Calculated properties

* KLaP4O12 (potassium lanthanum tetraphosphate) (space group P2_1): r²SCAN shifted to the HSE06 gap RI (long-wavelength limit) 1.58, optical permittivity ε_opt 2.50, refractive index at a wavelength of 589 nm 1.59, Δn (long-wavelength limit) 0.009, birefringence (λ = 589 nm) 0.010, V-number 80
* hexagonal Cs2NaGaF6: r²SCAN shifted to the HSE06 gap RI (long-wavelength limit) 1.49, optical permittivity ε_opt 2.21, refractive index at a wavelength of 589 nm 1.49, Δn (long-wavelength limit) 0.001, birefringence (λ = 589 nm) 0.001, V-number 94
* BaLaCuTe3 (space group Cmcm): r²SCAN+rVV10 shifted to the HSE06 gap RI (long-wavelength limit) 2.79, optical permittivity ε_opt 7.78, refractive index at a wavelength of 589 nm 3.20, Δn (long-wavelength limit) 0.092, birefringence (λ = 589 nm) 0.162, direct optical absorption onset E_onset at 1 μm⁻¹ 1.92 eV
* Ba2GdPaO6 (space group Fm-3m): r²SCAN shifted to the HSE06 gap RI (long-wavelength limit) 1.93, optical permittivity ε_opt 3.72, refractive index at a wavelength of 589 nm 1.96, V-number 45, direct optical absorption onset E_onset at 1 μm⁻¹ 6.08 eV, calculated onset energy in excess of the band gap E_g 0.82 eV
* CeErTe3 (space group Cmcm): r²SCAN+rVV10 shifted to the HSE06 gap RI (long-wavelength limit) 3.03, optical permittivity ε_opt 9.18, refractive index at a wavelength of 589 nm 3.46, Δn (long-wavelength limit) 0.150, birefringence (λ = 589 nm) 0.097, direct optical absorption onset E_onset at 1 μm⁻¹ 1.21 eV
* LaNb7O19 (space group P321): r²SCAN shifted to the HSE06 gap RI (long-wavelength limit) 2.31, optical permittivity ε_opt 5.33, refractive index at a wavelength of 589 nm 2.40, Δn (long-wavelength limit) 0.059, birefringence (λ = 589 nm) 0.069, V-number 20
* SrHgO2 (space group R-3m): r²SCAN shifted to the HSE06 gap RI (long-wavelength limit) 1.91, optical permittivity ε_opt 3.66, refractive index at a wavelength of 589 nm 1.97, Δn (long-wavelength limit) 0.320, birefringence (λ = 589 nm) 0.359, V-number 24
* La2ZnPtO6 (space group C2/m): r²SCAN shifted to the HSE06 gap RI (long-wavelength limit) 2.30, optical permittivity ε_opt 5.29, refractive index at a wavelength of 589 nm 2.38, Δn (long-wavelength limit) 0.067, birefringence (λ = 589 nm) 0.076, V-number 22
* K2AcReN4 (space group I-4): r²SCAN shifted to the HSE06 gap RI (long-wavelength limit) 2.21, optical permittivity ε_opt 4.89, refractive index at a wavelength of 589 nm 2.35, Δn (long-wavelength limit) 0.059, birefringence (λ = 589 nm) 0.081, V-number 11
* K2ScCrSe4 (space group P2/m): r²SCAN+rVV10 shifted to the HSE06 gap RI (long-wavelength limit) 2.56, optical permittivity ε_opt 6.54, refractive index at a wavelength of 589 nm 3.01, Δn (long-wavelength limit) 0.258, birefringence (λ = 589 nm) 0.567, direct optical absorption onset E_onset at 1 μm⁻¹ 2.10 eV
* Ag3(PO4)2 (space group P2_1/c): r²SCAN shifted to the HSE06 gap RI (long-wavelength limit) 2.87, optical permittivity ε_opt 8.22, refractive index at a wavelength of 589 nm 3.25, Δn (long-wavelength limit) 0.768, birefringence (λ = 589 nm) 0.188, direct optical absorption onset E_onset at 1 μm⁻¹ 1.58 eV
* Ca2Al2Se5 (space group P-3m1): r²SCAN+rVV10 shifted to the HSE06 gap RI (long-wavelength limit) 2.31, optical permittivity ε_opt 5.34, refractive index at a wavelength of 589 nm 2.43, Δn (long-wavelength limit) 0.046, birefringence (λ = 589 nm) 0.069, direct optical absorption onset E_onset at 1 μm⁻¹ 2.86 eV
* MgB2C2 (space group Cmce): r²SCAN shifted to the HSE06 gap RI (long-wavelength limit) 2.77, optical permittivity ε_opt 7.66, refractive index at a wavelength of 589 nm 3.35, Δn (long-wavelength limit) 0.574, birefringence (λ = 589 nm) 0.946, direct optical absorption onset E_onset at 1 μm⁻¹ 2.21 eV
* CaCuNpSe3 (space group Cmcm): r²SCAN shifted to the HSE06 gap RI (long-wavelength limit) 2.70, optical permittivity ε_opt 7.31, refractive index at a wavelength of 589 nm 2.94, Δn (long-wavelength limit) 0.229, birefringence (λ = 589 nm) 0.231, direct optical absorption onset E_onset at 1 μm⁻¹ 1.48 eV
* ZnGe2Br6 (space group C2/c): r²SCAN+rVV10 shifted to the HSE06 gap RI (long-wavelength limit) 2.20, optical permittivity ε_opt 4.83, refractive index at a wavelength of 589 nm 2.33, Δn (long-wavelength limit) 0.101, birefringence (λ = 589 nm) 0.165, V-number 11
* Mn2PtSe6 (space group C2/m): r²SCAN+rVV10 shifted to the HSE06 gap RI (long-wavelength limit) 4.33, optical permittivity ε_opt 18.8, refractive index at a wavelength of 589 nm 3.60, Δn (long-wavelength limit) 0.856, birefringence (λ = 589 nm) 0.729, direct optical absorption onset E_onset at 1 μm⁻¹ 0.73 eV
* CuAlW2O8 (space group P2/c): r²SCAN shifted to the HSE06 gap RI (long-wavelength limit) 2.70, optical permittivity ε_opt 7.30, refractive index at a wavelength of 589 nm 3.93, Δn (long-wavelength limit) 0.324, birefringence (λ = 589 nm) 0.792, direct optical absorption onset E_onset at 1 μm⁻¹ 1.99 eV
* Na2Ru3O8 (space group C2/m): r²SCAN shifted to the HSE06 gap RI (long-wavelength limit) 2.71, optical permittivity ε_opt 7.32, refractive index at a wavelength of 589 nm 2.73, Δn (long-wavelength limit) 0.854, birefringence (λ = 589 nm) 1.440, direct optical absorption onset E_onset at 1 μm⁻¹ 1.77 eV
* Ba2GeTe4 (space group Ama2): r²SCAN+rVV10 shifted to the HSE06 gap RI (long-wavelength limit) 2.68, optical permittivity ε_opt 7.20, refractive index at a wavelength of 589 nm 3.25, Δn (long-wavelength limit) 0.101, birefringence (λ = 589 nm) 0.170, direct optical absorption onset E_onset at 1 μm⁻¹ 2.11 eV
* C11H12N2O4S (space group P-1): r²SCAN+rVV10 shifted to the HSE06 gap RI (long-wavelength limit) 1.75, optical permittivity ε_opt 3.07, refractive index at a wavelength of 589 nm 1.80, Δn (long-wavelength limit) 0.262, birefringence (λ = 589 nm) 0.306, V-number 22
* PbMnO(BO3) (space group Pnma): r²SCAN+U shifted to the HSE06 gap RI (long-wavelength limit) 2.08, optical permittivity ε_opt 4.34, refractive index at a wavelength of 589 nm 2.17, Δn (long-wavelength limit) 0.145, birefringence (λ = 589 nm) 0.173, direct optical absorption onset E_onset at 1 μm⁻¹ 2.78 eV
* Na2ThPuN4 (space group P2/m): r²SCAN shifted to the HSE06 gap RI (long-wavelength limit) 2.97, optical permittivity ε_opt 8.82, Δn (long-wavelength limit) 1.311, birefringence (λ = 589 nm) 2.643, direct optical absorption onset E_onset at 1 μm⁻¹ 1.59 eV, calculated onset energy in excess of the band gap E_g 0.19 eV
* C14H9Cl2N (space group P-1): r²SCAN+rVV10 shifted to the HSE06 gap RI (long-wavelength limit) 1.95, optical permittivity ε_opt 3.79, refractive index at a wavelength of 589 nm 2.05, Δn (long-wavelength limit) 0.626, birefringence (λ = 589 nm) 0.777, V-number 11
* KDyMgBr6 (space group P-31c): r²SCAN+rVV10 shifted to the HSE06 gap RI (long-wavelength limit) 1.76, optical permittivity ε_opt 3.11, refractive index at a wavelength of 589 nm 1.80, Δn (long-wavelength limit) 0.019, birefringence (λ = 589 nm) 0.022, V-number 33